Simulation summary

reaction Ru(CH2C(CH)CH2)(CO)3* → Ru(CO)3* + CH2C(CH)CH2* on Ru(0001) precovered with 12.6 O per nm², simulation cell of 1.59 nm² in the surface plane by harmonic transition-state theory on RPBE//rev-vdW-DF2 (remark: the barrier may be too high, as the path starts above the reactants' lowest state) => log10(k1/s⁻¹), forward step, T = 200 °C 2.4, log10(k1/s⁻¹), forward step, T = 300 °C 4.2, log10(k1/s⁻¹), forward step, T = 400 °C 5.4, log10 of the backward rate constant in site⁻¹ s⁻¹ at 300 °C and unit coverages -3.2
regular Si-Ge bond near the interface of SiO2 on Ge(001), 0.2 Å into the amorphous SiO2 from interface 2, total charge +1, reaction: Si-H-Ge → Si-Ge + H on a nearby anion by DFT-HSE06 (remark: one path at one site in one model; an end point may not be fully relaxed; more than one step, with one saddle converged; the path dips below its end; the products have a lower arrangement; not checked against measurements) => reverse activation energy 0.82 eV
indium gallium zinc oxide InGaZnO4 (P2/m, no. 10), (F_i–W_In) defect complex, Ga and Zn ordered in rows, charge +1, spin 1/2, on the In site with 6 O at a mean 2.19 Å, about Cs symmetry, nucleus: Zn with 4 O at 1.96 to 2.05 Å, 3.52 Å from the atom with the most spin, mean of 2 alike by PBEsol on HSE06 geometries (remark: sensitive to the k-mesh) => CQ(⁶⁷Zn) 10.5 MHz, Voronoi spin population of the atom 0.001 electrons
strontium titanium oxide SrTiO3 (Pm-3m, no. 221), (110) surface, cubic perovskite structure, 16.6 Å slab, relaxed in the 1×1 cell, a cut that shares one atomic plane's atoms between the two sides, with O outermost on both sides by DFT-r2SCAN (remark: in r2SCAN the structure is unstable, or nearly so, even before it's strained; may depend on the slab's thickness; may be a surface state) => E_vac − E_HOMO 6.36 eV
CrF3 bulk (R-3c), etch reaction CrF3(s) + 2 HNMe2(g) → CrF(NMe2)2(g) + 2 HF(g) by HSE06-D3(BJ)//r2SCAN+rVV10 (remark: only r2SCAN+rVV10 has a lab check's verdict) => overall reaction energy per removed atom 4.21 eV
the transition state for diffusion of C into the Ni/Si-terminated NiSi(010) surface, axes b < a < c, 1.7 C atoms/nm², between its most stable site up to 2.15 Å deep and that 2.15 to 4.3 Å deep by rev-vdW-DF2 (remark: the saddle leads to a state with a displaced host atom) => C vib. freq. (fixed host, lower of 2 modes ⊥ to path) 473 1/cm, frequency ν of the stiffer of the two C vibrations perpendicular to the diffusion path, host held fixed 707 1/cm
isolated Rh adatom at the A-type step (square microfacet) of Hf(0001) by transition-state theory on RPBE with PBEsol's prefactor (remark: the same calculation in r2SCAN+rVV10 missed its lab check on barriers; the slab's magnetism may be an artefact) => hopping rate per path along the step edge, at its foot, at 25 °C 2.8 s⁻¹, hopping rate per path along the step edge, at its foot, at 100 °C 740 s⁻¹, hopping rate per path along the step edge, at its foot, at 250 °C 430000 s⁻¹, hopping rate per path along the step edge, at its foot, at 400 °C 1.5e+07 s⁻¹
α-cristobalite SiO2(101) with 4.9 single silanols per nm², band of the Si-O stretch of OH bonded to Si (mixed with the motion of the slab's own bonds; the lower in wavenumber of 2 such; one mode per cell) at the reacting site after the step O-Ru(C5H5)* + H2O → O-Ru(OH)* + CpH (earlier: RuCp2 binds at O-H and loses Cp as CpH), 1.6 nm² cell by DFT-PBEsol (remark: not checked against measurements; the product may have lower forms) => IIR per cell (E ⊥ surface) 3.4 km/mol
Al at the coincidence interface of Ir(111) with TiN(001), one solute atom per 1.02 nm², matched at 16:11 surface cells, rotated by 4.3°, TiN strained by 3.6% and 0.3% by RPBE (remark: the same calculation in r2SCAN missed its lab check; an idealized interface, with no sites tried inside the TiN) => Rice-Wang ΔW_sep per solute, solute retained on the cleaved TiN surface (< 0 embrittling) 2.65 eV
near-interface V_O in a Hf0.5Zr0.5O2/SiO2/Si(001) heterostructure, 3.6 Å into the amorphous Hf0.5Zr0.5O2 from interface 2, the first interface of SiO2 with Hf0.5Zr0.5O2, at a site bonded to 1 Hf + 3 Zr by HISS (remark: one site in one model; a metastable level in HSE06; a nearby site is lower; a lower state of another sort isn't counted; the same calculation in HSE06 missed its lab check) => +1/0 CTL with respect to the VBM of Si 0.84 eV
amorphous ternary oxide containing indium and gallium in a mole ratio of 3 to 1, 11 non-hydroxyl O atoms (those within 4 Å of the defect) at interstitial H (charge -1; as a hydroxyl; nearest metals Ga at 2.4 Å, In at 2.6 Å, In at 2.7 Å, In at 2.8 Å and In at 2.9 Å) by DFT-r2SCAN (remark: not checked against measurements; a learned potential made the glass; metals trap two of the electrons, and in HSE06 such forms are almost never as stable as charge +1; includes a lasting rearrangement of the glass; without the cell's charged background, about 0.2 eV higher per unit of positive charge) => mean O 1s ΔBE (initial state, same atoms, defective minus defect-free) 0.13 eV
NiCl2(10-14) with one added NiCl2 unit, reaction Ni* + 2 Cl* + HBr(g) → NiClBr(g) + HCl(g) at the added Ni atom (originally bonded to 4 Cl), 1.44 nm² cell by r2SCAN+rVV10 (remark: this method missed its lab check on which materials etch) => overall reaction energy per removed atom 1.32 eV
amorphous oxide with a metal composition of In:Ga:Zn = 1:3:6, Zn atom (bonded to 4 O; 3.71 Å from the defect) at an O vacancy holding one H (charge -1; as H on metal; the missing O was bonded to 1 In, 1 Ga and 2 Zn; nearest metals Zn at 1.6 Å, Zn at 1.8 Å, Ga at 2.2 Å, In at 2.3 Å and Zn at 2.6 Å) by DFT-r2SCAN (remark: not checked against measurements; a learned potential made the glass; it may ionize in a larger cell; metals trap two of the electrons, and in HSE06 such forms are almost never as stable as charge +1; without the cell's charged background, about 0.2 eV higher per unit of positive charge; with the core hole its sign may differ) => Zn 1s BE shift (initial state only) vs. mean Zn BE of the defect-free film -0.11 eV, defect-induced initial-state shift in the Zn 1s binding energy of the same atom -0.09 eV
adsorbate-free Ir (111) facet, O atom (in C3NiO3; bonded to C; O-C 1.14 Å) of the adsorbed product of the step Ni(CO)4 → Ni(CO)3* + CO*, θ = 0.98 nm⁻² by r2SCAN ΔSCF on r2SCAN+rVV10 geometries (remark: not checked against measurements; the product may have lower forms) => O 1s BE shift, initial-state part (adsorbate-free surface WF added, reference: O bonded to C in gas-phase Ni(CO)4) 0.36 eV
alpha-Al2O3 (R-3c, no. 167), (Ge_Al–Ga_Al) defect complex, charge 0, spin 1/2, about C3 symmetry, nucleus: Al with 6 O at 1.84 to 1.98 Å, 2.85 Å from the atom with the most spin, mean of 3 alike by r2SCAN on HSE06 geometries (remark: this charge is never the stable one; the isotropic part lacks core polarization) => ²⁷Al isotropic hyperfine coupling constant -4.18 MHz, b(²⁷Al) = (A∥ − A_iso)/2 0.45 MHz
Hf0.5Zr0.5O2 (polar orthorhombic, No. 29) doped with Y and Mo on 12.5% and 6.25% of the cation sites respectively, cell and ions relaxed to zero stress, single Hf13Zr13Y4Mo2O64 SQS cell, single-domain state, 1 along the long axis, 3 along P measured from the fluorite phase by DFT-HSE06 (remark: not checked against measurements) => e33 -1.79 C/m², e31 -2.82 C/m², e32 -1.79 C/m², e15 -0.42 C/m², e24 0.46 C/m²
B4 ZnO, (Al_Zn–Ag_Zn) defect complex, charge 0, C1 symmetry, local vibrational mode: the 7th highest of 8, in a phonon gap by DFT-r2SCAN (remark: its lab check passed, but had no case like this) => vibrational frequency in the harmonic approximation 309 1/cm
OH/NH-terminated β-Si3N4(0001) (6.0 OH nm⁻², 6.0 NH nm⁻²), band of the bend of NH bonded to two Si (mixed with the antisymmetric Si-N stretch of NH bonded to two Si; 2 modes per cell) at the reacting site after the step O-H* + HfCl4 → O-HfCl3* + HCl, lateral cell size 1.5 nm² by r2SCAN+rVV10 (remark: such values missed their lab check in r2SCAN+rVV10; the product may have lower forms) => ω_harm (lowest mode of the band) 1186 1/cm, ν̃_harm of the band's highest-wavenumber component 1195 1/cm, ν̃_harm (E ⊥ surface) 1195 1/cm, harmonic frequency for in-plane polarization 1188 1/cm
gaseous SrI2, name: strontium diiodide by binary-encounter-Bethe (BEB) theory on Hartree-Fock orbitals with an ωB97M-V threshold (remark: this method missed its lab check) => maximum of the total ionization cross section σ_ion(E) for electron collisions 15.8 Å²
alpha-BeO, Li_Be defect, total magnetic moment 1 μB for q = 0 and 0 μB for q = -1 by DD-r2SCAN + one-dimensional multiphonon theory with HSE06 coupling (remark: from an extrapolated curve; near or past the s-wave limit, so it only shows fast capture; such values missed their lab check badly, and real capture can be far faster) => direct multiphonon hole capture cross-section at 300 K, charge state -1 9e-13 cm²
the gas-phase dissociative electron attachment e⁻ + IrCp(CO)(NCMe) → Ir(CO)(NCMe)⁻ (rearranged) + Cp, NCMe: acetonitrile by PBE0-D3(BJ)//ωB97X-D3(BJ) (remark: not checked against measurements) => thermodynamic threshold energy at 0 K 1.62 eV
zirconium silicide ZrSi2 (Cmcm, no. 63), Be_Zr defect, element-rich limits at μi = μi(pure element) or where a vacancy formation energy reaches zero, other compounds neglected by PBEsol on r2SCAN geometries (remark: not checked against measurements) => heat of solution of bulk beryllium at the Zr-rich limit 4.33 eV, heat of solution of bulk beryllium at the Si-rich limit 2.05 eV
α-GaN, B_N defect, defect charge -1, spin moment 1 μB, 1×10²⁰ defects per cm³, 300 K, BTE-RTA, phonon-electron scattering not included by r2SCAN + T-matrix and Boltzmann transport (remark: this method missed its lab check on dopants that give free carriers; the defect's scattering is probably a little low; leaves out scattering by the defect's spin or reorientation; the change in the bonds probably reaches beyond the atoms calculated) => frequency at which the cumulative κL reaches 50% of its total 2.7 THz, cutoff phonon mean free path for 50% accumulation of κ_lat 150 nm
dissociation of adsorbed CH3CH2I into adsorbed C2H5 and I on Br-precovered Mo(110) (5.3 Br atoms per nm²), simulation cell of 1.12 nm² in the surface plane by RPBE//rev-vdW-DF2 (remark: the layer rearranges into a higher form than its reference, and a lower one may exist; the reactant is unbound in this method, so this means little) => forward barrier Ea,fwd, referenced to the adsorbed reactant 0.61 eV